DFT results

| Crystal | Space group | expt. | Theory | Result |
|---|---|---|---|---|
| HfFe2Pd5 | P4/mmm | - | DFT (r2SCAN) | D_calc 11.52 g/cm^3; E_hull (compound itself excluded from the hull) 35 meV per atom; E_coh 4.99 eV/atom; total DOS at the Fermi energy 0.52 per eV per atom |
| W6Co16Si7 | Fm-3m, No. 225 | - | DFT (r2SCAN) | D_calc 11.26 g/cm^3; E_coh 5.59 eV/atom; total DOS at the Fermi energy 0.768 per eV per atom |
| Te2Cl | C2/m | Te2Cl (Pnma): density = 5.08 g/cm³ (single crystal, X-ray) | r2SCAN+rVV10 | D_calc 5.06 g/cm^3; E_coh 2.42 eV/atom |
| NaScSn | Pnma | - | DFT (PBE) | D_calc 3.71 g/cm^3; E_hull (compound itself excluded from the hull) 149 meV per atom; E_coh 3.10 eV/atom |
| TlMoO3 | Fd-3m, No. 227 | - | DFT (r2SCAN) | D_calc 7.97 g/cm^3; E_hull (compound itself excluded from the hull) 82 meV per atom; E_coh 4.97 eV/atom; total DOS at the Fermi energy 0.54 per eV per atom |
| La5FePb3 | P63/mcm, No. 193 | - | DFT (r2SCAN) | D_calc 7.78 g/cm^3; E_hull (compound itself excluded from the hull) 141 meV per atom; E_coh 4.17 eV/atom; total DOS at the Fermi energy 0.43 per eV per atom |
| Y2SiI2 | P-3m1, No. 164 | - | r2SCAN+rVV10 | D_calc 4.71 g/cm^3; E_hull (compound itself excluded from the hull) -33 meV per atom; E_coh 4.63 eV/atom |
| YRe2 | Fd-3m | - | DFT (r2SCAN) | D_calc 13.72 g/cm^3; E_hull (compound itself excluded from the hull) 26 meV per atom; E_coh 6.60 eV/atom; total DOS at the Fermi energy 0.72 per eV per atom |
| NaNi3F12 | R-3, No. 148 | - | r2SCAN+U | D_calc 3.80 g/cm^3 |
| EuIrCu | Imma, No. 74 | - | DFT (PBE) | D_calc 12.53 g/cm^3; E_hull (compound itself excluded from the hull) -13 meV per atom; E_coh 4.63 eV/atom; total DOS at the Fermi energy 1.23 per eV per atom |
| Ca3BeON2 | P4/mmm, No. 123 | - | DFT (r2SCAN) | D_calc 2.89 g/cm^3; E_hull (compound itself excluded from the hull) 10 meV per atom; E_coh 4.94 eV/atom |
| CuFeF6 | R-3 | - | r2SCAN+U | D_calc 4.07 g/cm^3 |